First-principles data

Crystal & Symmetry & Case & Theory & Result & expt. \\
\hline
ThCr2Si2-type Co₂Si₂Sm(105) & - & nonmagnetic calculation & PBEsol & surface formation energy 2.0 J m⁻² & - \\
Mg$_2$Ag$_{30}$O & P4/mmm, #123 & spin-restricted & r²SCAN & E$_{form}$ -0.1 eV per atom & - \\
hafnon (HfSiO$_4$) & - & - & a fit to the RPA's screening (on r2SCAN's bands) & inverse screening length 1.49 Å⁻¹ & - \\
rutile SnO$_2$ & - & - & an optimally tuned hybrid with spin-orbit coupling & theoretical bandgap 3.5 eV & band gap = 3.47 eV (298 K) \\